| formula | space group | case | theory | remark | result |
|---|---|---|---|---|---|
| corundum (alumina) | - | C substituting for Al adjacent to Ge substituting for Al, charge -1, spin 1/2, about C3 symmetry, nucleus: O with 4 Al at 1.84 to 1.98 Å, 4.13 Å from the atom with the most spin, mean of 3 alike | HSE06 | this charge is never the stable one | ¹⁷O A-tensor eigenvalue of smallest magnitude -3.58 MHz; oxygen-17 hyperfine interaction tensor eigenvalue with the middle absolute value -3.62 MHz; largest-magnitude principal value of the ¹⁷O hyperfine tensor -5.66 MHz; core contribution to the ¹⁷O Fermi contact term 0.38 MHz |
| SnF4(001) | - | reaction Sn(C2H5)4* → Sn vacancy + Sn(C2H5)4(g) at a top Sn atom (originally bonded to 6 F), 1.65 nm² cell | HSE06-D3(BJ)//r2SCAN+rVV10 | not checked against measurements; a ligand is more a radical than an anion; a state is an ion pair, not a neutral adsorbed molecule; a state may be metastable; its electronic state is in doubt | energy to desorb the etch product 0.36 eV |
| one Pb interstitial in carbon-doped oxide (SiCOH) with one in four bridges being CH<sub>2</sub> | - | Fermi level at mid-gap | r2SCAN | not checked against measurements; the glass is a bond-switching model; no lower charge was tried | lowest-energy charge state 0.00 e |
| gas-phase reaction LaCp2(nPr) → LaCp2 + nPr | - | - | a collision-limit estimate on CCSD(T)//PBE0-D3(BJ) | not checked against measurements; a large T1 diagnostic | upper-bound log10 k(p→∞) at 200 °C, with k in s⁻¹ -9.4; upper-bound log10 k(p→∞) at 300 °C, with k in s⁻¹ -4.2; upper-bound log10 k(p→∞) at 400 °C, with k in s⁻¹ -0.5 |
| bare monoclinic HfO2(001) | - | surface Hf atom (bonded to 6 O; 0.9 Å below the adsorbate-free surface's top heavy atom) beside reacted SiMe3(NHSiMe3) (split into C3H10NSi (on Hf) and C3H9Si (on O)), coverage 0.95 per nm² | r2SCAN on r2SCAN+rVV10 geometries | the surface is metastable, as it has a lower form; other products may be lower | net Bader charge of the hafnium atom in the ground state 2.63 e; Bader charge on Hf in the core-hole state, including the charge of the hole 2.77 e |
| AlN(0001), with OH on three in four of the top Al atoms and H2O on the rest | - | etch step *Al + *OH + HCl(g) + H2O(g) → *Al-Cl + H2O(g) + H2O(g) (HCl turning OH into H2O, with H2O as the proton's relay), 1.00 nm² cell | RPBE//r2SCAN+rVV10 | not checked against measurements; a better way to the gas may need less; a higher saddle may lie on the way; a lower path may exist; other bonds change too; the polar slab has an unscreened field; the saddle covers only a later part of the step; the surface is metastable, as it has a lower form | overall barrier height (greatest energy of any state above any preceding one, desorption steps included) 2.59 eV |
| bare Ge(100), with buckled dimers (p(2×2)) | - | Cl atom (bonded to Ta; Cl-Ta 2.26 Å) of intact adsorbed TaCl5, coverage 0.78 per nm² | r2SCAN on r2SCAN+rVV10 geometries | - | net Bader charge of the chlorine atom in the ground state -0.49 e |
| bare TiC(100) | - | ordered monolayer of the carboxylic acid C13H26O2 (R-COOH → RCOO* + ½ H2, R = dodecyl) | r2SCAN+rVV10 on rev-vdW-DF2 geometries | this kind of calculation missed its lab check | grafting density giving the lowest per-molecule energy (of 3.57, 4.29 and 5.36) 3.57 molecules/nm² |
| β-silicon nitride | - | vanadium substituting for Si, charge -1, spin 1, about Cs symmetry, nucleus: Si with 4 N at 1.69 to 1.75 Å, 3.16 Å from the atom with the most spin, mean of 2 alike | DD-PBE0 on HSE06 geometries | - | spin density integrated over the atom's Voronoi cell 0.006 electrons |
| O dangling bond (backed by one Si) near the interface of amorphous SiO<sub>2</sub> on monolayer MoS<sub>2</sub> | - | 0.5 Å into the amorphous SiO2 from interface 1 | HISS | one site in one model; includes a wider rearrangement of the stack; the same calculation in HSE06 missed its lab check | energy separation from the monolayer MoS<sub>2</sub> VBM up to the (+1/-1) transition level 1.09 eV |
| 4H-SiC | P63mc | Cl on C's site next to P on C's site, 4H polytype, charge 0, Cs symmetry, local vibrational mode: the highest of 3, mainly a stretch of Si-P, in a phonon gap | RPBE at r2SCAN's lattice | its lab check passed, but had no case like this | harmonic wavenumber ν̃ 674 1/cm |
| Ta<sub>5</sub>N<sub>6</sub> | P6<sub>3</sub>/mcm | Li substituting for Ta, the lowest of the inequivalent sites | r2SCAN | not checked against measurements; the ideal crystal is unstable in this method | heat of solution of lithium (references: bulk Li and bulk Ta) -1.77 eV |